Simulation summary

compound & space group & case & method & result \\
\hline
MgTiHgGa & Pmmm, orthorhombic & - & HSE12 & mean density of states in a window of roughly ±0.2 eV centred on E$_{F}$ 0.278 states/eV per atom; Fermi-surface average of v$_{F}$ 6.977 10⁵ m/s \\
CoPt$_{4}$Ni$_{3}$ & I4/mmm, tetragonal & at p = 1.5 GPa & DFT (PBEsol) & mean density of states in a window of roughly ±0.2 eV centred on E$_{F}$ 1.405 states/eV per atom; electron spin polarization in an energy window around E$_{F}$ -57.05 %; largest atomic spin magnetic moment 1.890 μB; E$_{MAE}$ (easy axis > 0) 0.635 meV atom⁻¹; uniaxial magnetocrystalline anisotropy constant K$_{u}$ (positive for easy axis) 7.954 MJ/m³; element-resolved orbital moment for the most magnetic element 0.080 μB \\
VPt$_{4}$Ge$_{3}$ & I4/mmm, tetragonal & - & DFT-LDA & mean density of states in a window of roughly ±0.2 eV centred on E$_{F}$ 0.763 states/eV per atom; electron spin polarization in an energy window around E$_{F}$ 33.29 %; largest atomic spin magnetic moment 0.804 μB; E$_{MAE}$ (easy axis > 0) -0.065 meV atom⁻¹; uniaxial magnetocrystalline anisotropy constant K$_{u}$ (positive for easy axis) -0.698 MJ/m³; element-resolved orbital moment for the most magnetic element 0.139 μB \\
Sc$_{2}$SnSb & Cmcm, orthorhombic & - & r2SCAN meta-GGA & mean density of states in a window of roughly ±0.2 eV centred on E$_{F}$ 0.371 states/eV per atom; G$_{VRH}$ 37.31 GPa; Young's modulus (Voigt–Reuss–Hill average) 95.31 GPa; Poisson's ratio (Hill) 0.277; longitudinal wave speed c$_{L}$ in a polycrystal 4.666 km/s; polycrystalline shear wave velocity 2.591 km/s \\
ZrIrNiSn & R3m & -1.2% uniaxial strain along [11-20] & TASK & mean density of states in a window of roughly ±0.2 eV centred on E$_{F}$ 0.598 states/eV per atom; Fermi-surface average of v$_{F}$ 3.995 10⁵ m/s \\
Y$_{2}$CoNi$_{4}$Ge$_{3}$ & P$\bar{4}$m2, tetragonal & - & r2SCAN meta-GGA & mean density of states in a window of roughly ±0.2 eV centred on E$_{F}$ 0.643 states/eV per atom; electron spin polarization in an energy window around E$_{F}$ -14.45 %; largest atomic spin magnetic moment 1.961 μB \\
MgRhCo2C & P4/mmm & +0.75% biaxial strain in the (001) plane & DFT (PBEsol) & mean density of states in a window of roughly ±0.2 eV centred on E$_{F}$ 0.660 states/eV per atom; electron spin polarization in an energy window around E$_{F}$ -58.46 %; largest atomic spin magnetic moment 0.520 μB; E$_{MAE}$ (easy axis > 0) -0.040 meV atom⁻¹; uniaxial magnetocrystalline anisotropy constant K$_{u}$ (positive for easy axis) -0.562 MJ/m³; element-resolved orbital moment for the most magnetic element 0.004 μB \\
Cd$_{3}$In & Pm$\bar{3}$m, cubic & +1.6% biaxial strain parallel to (001) & r2SCAN-L & mean density of states in a window of roughly ±0.2 eV centred on E$_{F}$ 0.371 states/eV per atom; Fermi-surface average of v$_{F}$ 13.33 10⁵ m/s; mean biaxial stress (tension positive) 1.202 GPa \\